Calculated properties

## amorphous HfO2 with 6.7 OH per nm², reaction O-H* + Y(MeCp)3 → O-Y(MeCp)2* + MeCpH (Y(MeCp)3 = tris(methylcyclopentadienyl)yttrium) at a full inhibitor layer of butanethiol (bound by BuSH + OH* → C4H9S* + H2O; 3.3 per nm²), less one molecule per cell,, 1.19 nm² cell, gas at 10 Pa
transition-state theory on HSE06-D3(BJ)//r²SCAN+rVV10 results
remark: not checked against measurements; an unconfirmed saddle; one patch of a glass that a learned potential made; the separated products may be too high; with estimated vibrations
log10(r_net / s⁻¹) per site at 150 °C, competing reactions neglected: 2.6
log10(r_net / s⁻¹) per site at 250 °C, competing reactions neglected: 2.7
log10(r_net / s⁻¹) per site at 350 °C, competing reactions neglected: 1.9

## clean Ru(0001), reaction [C4H9S]* + CCTBA → [C4H9S]Co2(CO)5(C6H10)* + CO (CCTBA = dicobalt hexacarbonyl tert-butylacetylene) at a full inhibitor layer of butanethiol (bound by BuSH → C4H9S* + ½ H2; 5.7 per nm²), 10 Pa gas pressure, 1.57 nm² cell
transition-state theory on r²SCAN+rVV10 results
remark: not checked against measurements; from a constrained structure, not a true saddle; the final products' energy is unknown; with estimated vibrations
log10(r_net / s⁻¹) per site at 150 °C, competing reactions neglected: -84.9
log10(r_net / s⁻¹) per site at 250 °C, competing reactions neglected: -69.8
log10(r_net / s⁻¹) per site at 350 °C, competing reactions neglected: -59.4

## clean Mo(110), reaction C7H15F3NSi* → CH2* + C6H13F3NSi* at a full inhibitor layer of (dimethylamino)dimethyl(3,3,3-trifluoropropyl)silane (bound by SiMe2(C2H4CF3)(NMe2) → SiC7H15NF3* + ½ H2; 2.0 per nm²), 1.54 nm² supercell
transition-state theory on rev-vdW-DF2//r²SCAN+rVV10 results
remark: r2SCAN+rVV10 missed its lab check on layers' densities and losses; faster ways of decomposing weren't searched; the product can fall back, so it assumes a further step that takes 1 s; the products may lie far above their lowest places; the reference surface relaxed to a lower form; with estimated vibrations
log10(r_net / s⁻¹) per site at 150 °C, competing reactions neglected: 3.2
log10(r_net / s⁻¹) per site at 250 °C, competing reactions neglected: 2.5
log10(r_net / s⁻¹) per site at 350 °C, competing reactions neglected: 2.0
log10(r_net / s⁻¹) per site at 450 °C, competing reactions neglected: 1.7

## amorphous SiO2 with 4.1 OH per nm², reaction O-H* + Ir(MeCp)(chd) → O-Ir(MeCp)(chd·H)* (Ir(MeCp)(chd) = (1,3-cyclohexadiene)(methylcyclopentadienyl)iridium), 1.45 nm² cell, gas at 10 Pa
transition-state theory on rev-vdW-DF2//r²SCAN+rVV10 results
remark: this method missed its lab check on sticking probabilities; one patch of a glass that a learned potential made; the product can fall back, so it assumes a further step that takes 1 s; the saddle may be that of another motion; the slab has a lower form; with estimated vibrations
log10(r_net / s⁻¹) per site at 150 °C, competing reactions neglected: -5.3
log10(r_net / s⁻¹) per site at 250 °C, competing reactions neglected: -7.2
log10(r_net / s⁻¹) per site at 350 °C, competing reactions neglected: -8.5
log10(r_net / s⁻¹) per site at 450 °C, competing reactions neglected: -9.4

## amorphous Al2O3 with 7.2 OH per nm², reaction [C6H6N]* + WOCl4 → Cl* + [C6H6N]WOCl3 at a full inhibitor layer of aniline (bound by aniline + OH* → C6H6N* + H2O; 4.5 per nm²), 1.11 nm² cell, gas at 10 Pa
transition-state theory on optB88-vdW//r²SCAN+rVV10 results
remark: not checked against measurements; from a constrained structure, not a true saddle; one patch of a glass that a learned potential made; the constraint may raise the top; the slab has a lower form; with estimated vibrations
log10(r_net / s⁻¹) per site at 250 °C, competing reactions neglected: -17.7
log10(r_net / s⁻¹) per site at 400 °C, competing reactions neglected: -13.8
log10(r_net / s⁻¹) per site at 550 °C, competing reactions neglected: -11.3

## clean Cu(111), reaction HfCp(OMe)3 → Hf(C5H5)(OMe)2* + OMe* (HfCp(OMe)3 = (cyclopentadienyl)trimethoxohafnium) at a full inhibitor layer of aniline (bound by aniline → C6H6N* + ½ H2; 5.4 per nm²), 10 Pa gas pressure, 1.48 nm² cell
transition-state theory on r²SCAN+rVV10 results
remark: not checked against measurements; a structure isn't fully relaxed; a surface atom is drawn up, over an unknown barrier; from a constrained structure, not a true saddle; the final products' energy is unknown; with estimated vibrations
log10(r_net / s⁻¹) per site at 150 °C, competing reactions neglected: -37.7
log10(r_net / s⁻¹) per site at 250 °C, competing reactions neglected: -31.2
log10(r_net / s⁻¹) per site at 350 °C, competing reactions neglected: -26.8

## β-Si3N4(0001) slab with coverages of 6.0 nm⁻² for Si-H and 6.0 nm⁻² for NH, reaction Si-H* + HfCp(NMe2)3 → Si-NMe2* + HfH(C5H5)(NMe2)2 (HfCp(NMe2)3 = (cyclopentadienyl)tris(dimethylamido)hafnium), 10 Pa gas pressure, 1.50 nm² cell
transition-state theory on rev-vdW-DF2//r²SCAN+rVV10 results
remark: this method missed its lab check on sticking probabilities; with estimated vibrations
log10(r_net / s⁻¹) per site at 150 °C, competing reactions neglected: -19.2
log10(r_net / s⁻¹) per site at 250 °C, competing reactions neglected: -16.7
log10(r_net / s⁻¹) per site at 350 °C, competing reactions neglected: -14.9
log10(r_net / s⁻¹) per site at 450 °C, competing reactions neglected: -13.6

## amorphous WO3 with 4.1 OH·nm⁻² representing the native oxide on tungsten, following the surface reaction O-H* + MoOF4 → O-MoOF3* + HF, reaction MoOF3* + H2 → MoHF3(OH)*, 10 Pa gas pressure, 1.46 nm² cell
transition-state theory on rev-vdW-DF2//r²SCAN+rVV10 results
remark: not checked against measurements; from a constrained structure, not a true saddle; one patch of a glass that a learned potential made; the precursor's own reaction is doubtful; the product can fall back, so it assumes a further step that takes 1 s; with estimated vibrations
log10(r_net / s⁻¹) per site at 150 °C, competing reactions neglected: -22.8
log10(r_net / s⁻¹) per site at 250 °C, competing reactions neglected: -20.6
log10(r_net / s⁻¹) per site at 350 °C, competing reactions neglected: -19.2
log10(r_net / s⁻¹) per site at 450 °C, competing reactions neglected: -18.1

## bare TiN(100) slab, reaction Y(MeCp)3 → Y(MeCp)2* + MeCp* (Y(MeCp)3 = tris(methylcyclopentadienyl)yttrium) at a full inhibitor layer of aniline (bound by aniline → C6H6N* + ½ H2; 4.5 per nm²), 10 Pa gas pressure, 1.78 nm² cell
transition-state theory on r²SCAN+rVV10 results
remark: not checked against measurements; a surface atom is drawn up, over an unknown barrier; from a constrained structure, not a true saddle; its electronic state is in doubt; the final products' energy is unknown; with estimated vibrations
log10(r_net / s⁻¹) per site at 150 °C, competing reactions neglected: -57.5
log10(r_net / s⁻¹) per site at 250 °C, competing reactions neglected: -47.0
log10(r_net / s⁻¹) per site at 350 °C, competing reactions neglected: -39.8

## clean W(110), reaction Y(MeCp)3 → C18H20Y* + H* (by C-H scission; Y(MeCp)3 = tris(methylcyclopentadienyl)yttrium) at a full inhibitor layer of (dimethylamino)trimethylsilane (bound by SiMe3(NMe2) → SiC5H14N* + ½ H2; 2.0 per nm²), less one molecule per cell,, 10 Pa gas pressure, 1.48 nm² cell
transition-state theory on optB88-vdW//r²SCAN+rVV10 results
remark: not checked against measurements; assumes that the H is carried off; with estimated vibrations
log10(r_net / s⁻¹) per site at 150 °C, competing reactions neglected: -0.8
log10(r_net / s⁻¹) per site at 250 °C, competing reactions neglected: 1.8
log10(r_net / s⁻¹) per site at 350 °C, competing reactions neglected: 3.5

## bare TiSi2 (C54) (001), reaction C5H7O2* + H2O → Hacac + OH* at a full inhibitor layer of acetylacetone (enol) (bound by Hacac → C5H7O2* + H*; 2.6 per nm²), 10 Pa gas pressure, 1.57 nm² cell
transition-state theory on optB88-vdW//r²SCAN+rVV10 results
remark: r2SCAN+rVV10 missed its lab check on layers' densities and losses; a structure isn't fully relaxed; includes a rearrangement of the surface; the slab has a lower form
log10(r_net / s⁻¹) per site at 150 °C, competing reactions neglected: -11.3
log10(r_net / s⁻¹) per site at 250 °C, competing reactions neglected: -7.9
log10(r_net / s⁻¹) per site at 350 °C, competing reactions neglected: -5.6
log10(r_net / s⁻¹) per site at 450 °C, competing reactions neglected: -3.9

## Si(100)(2×1) saturated with one NH2/H pair per dimer (all NH2 on one side of the row), reaction MoO2Cl2 → MoOCl2* + O*, 10 Pa gas pressure, 1.18 nm² cell
transition-state theory on optB88-vdW//r²SCAN+rVV10 results
remark: r2SCAN+rVV10 missed its lab check on sticking probabilities; an approximate top, which may be no true saddle; its electronic state is in doubt; with estimated vibrations
log10(r_net / s⁻¹) per site at 150 °C, competing reactions neglected: 3.0
log10(r_net / s⁻¹) per site at 250 °C, competing reactions neglected: 2.0
log10(r_net / s⁻¹) per site at 350 °C, competing reactions neglected: 1.4
log10(r_net / s⁻¹) per site at 450 °C, competing reactions neglected: 0.0